Computed values

[RPBE] CsCl-type ruthenium monosilicide, (110) face (remark: on (110), nearest to Ru): Ea(H2(g) dissociative adsorption, RPBE) = 0.16 eV
[r²SCAN] Sc2Ni3Ge5 (space group Cmc21): G-modulus = 54 GPa, E-modulus = 141 GPa
[r²SCAN+rVV10] In2Ca2S5 (space group P-3m1), neutral sulfur monovacancy (V(S)): vacancy-induced Δμ_tot = 0.00 μB
[G0W0 from r²SCAN] AlGa2InO6 (space group C2/c), start: r²SCAN: lowest direct QP gap from one-shot GW starting from r2SCAN = 4.70 eV, r2SCAN-based G0W0 direct–fundamental gap difference = 0.06 eV
[HSE06] Ca26HgO54 (space group I4/mmm): calculated band gap including spin-orbit coupling = 3.00 eV
[r²SCAN, against HSE06's band edges] wolframite-type ScTaO4 (space group P2/c), P on O's site: photon energy ħω_max at the maximum of the defect emission band = 2.25 eV, classical energy barrier to non-radiative capture at the defect = 1.31 eV
[r²SCAN+rVV10] Zr3AlN4 (space group Pm-3m): atomic volume = 11.5 Å^3/atom
[PBEsol] AuRhNb6 (space group Pm-3): atomic volume = 17.0 Å^3/atom
[r²SCAN] Co2KSi2 (space group I4/mmm): ρ = 3.84 g/cm3, decomposition energy (negative if stable) = 315 meV/atom, energy of cohesion = 4.00 eV/atom, total density of states (TDOS) at EF = 0.48 per eV per atom
[r²SCAN] dicobalt germanide (space group Pnma), (013) face: vacuum work function = 4.67 eV
[r²SCAN] UMgPb2O6 (space group P21/c): atomic volume = 14.1 Å^3/atom
[r²SCAN] V8Zr3RhCa4O32 (space group I-42m): ρ = 4.00 g/cm3, decomposition energy (negative if stable) = 85 meV/atom, energy of cohesion = 6.12 eV/atom